DFT results

orthorhombic MgSc2In [Cmcm], neutral Sc-site vacancy (VSc), 32-site supercell; DFT-r2SCAN; mean radial shift ⟨Δr⟩ of the defect's first neighbours (negative if inward) -0.074 Å; maximum host-atom displacement 0.231 Å
tetragonal BaAu2GaGe [I-4m2]; SevenNet-0 (machine-learned potential); enthalpy of formation -0.57 eV/atom
monoclinic Sc5NO5 [C2/m]; SevenNet-0 (machine-learned potential) (remark: without LO-TO splitting); highest Γ-point phonon frequency 443 cm^-1
trigonal Pb2GeBr6 [P-31m]; PBE0; computed maximum gap around the Fermi energy 3.885 eV; computed E_LUMO − E_HOMO 3.885 eV
Sc3Zn2In [P4/mmm], Ti substituting for Sc (8-fold site), 1 in 12; DFT-HSE06; ΔE_sub 0.41 eV
orthorhombic HfTe5 (hafnium pentatelluride) [Cmcm], W-for-Hf substitution (WHf), 1 out of 6; DFT-PBEsol (remark: doubtful: it includes the strain energy of another functional's geometry); ΔE_sub 3.85 eV
trigonal LiGeBiTe3 [P3m1], Sn-for-Bi substitution (SnBi), 1 out of 4; MACE-MPA-0 (machine-learned potential); ΔE_sub -0.01 eV
trigonal La3BiSe2 [P-3m1], S-for-Se substitution (SSe), 1 out of 8; r2SCAN+D4; ΔE_sub -0.37 eV
orthorhombic B7N4P3 [Imm2], C-for-N substitution (CN) (site 3 of 4), doped with 25% carbon; DFT-r2SCAN; a-axis length 2.806 Å; cell parameter along the b axis 2.858 Å; lattice constant c 28.91 Å; ⟨dNN⟩ (dopant site, 4-fold coordination) 1.644 Å; change in average atomic volume 0.948 %
monoclinic InGa4P3NSb [Cm]; DFT-PBEsol; mean atomic volume 20.3 Å^3/atom
L12 TaCo3, Mo-for-Co substitution (MoCo), 1 out of 24; DFT-PBEsol; DOS within ~0.4 eV of EF 1.064 states/eV per atom
monoclinic MgLa2Pt2Al3 [Cm], (010) facet, d_slab = 4.3 Å; PET-MAD-S 1.6 (machine-learned potential); surface energy σ 1.37 J/m²